Calculated properties

| crystal | space group | case | experiment | method | remark | result |
|---|---|---|---|---|---|---|
| Ti5NbC2N4 | Amm2, orthorhombic | - | - | PBEsol | without LO-TO splitting | top optical phonon 805 cm⁻¹ |
| φ-AgIn2 | I4/mcm, tetragonal | -4.5% biaxial strain parallel to (110), zero out-of-plane strain | unstrained AgIn2 (C16, I4/mcm): band gap 0 eV (a metal, no gap) | r2SCAN+D4+SOC | - | calculated band gap 0.00 eV |
| MgGeN2 | P3m1, trigonal | - | - | LDA | - | volume 11.6 Å³ per atom |
| PtTiGeSi | Pmn21 | - | - | r2SCAN | - | density of states within about 0.2 eV of the Fermi level 0.364 states/eV per atom |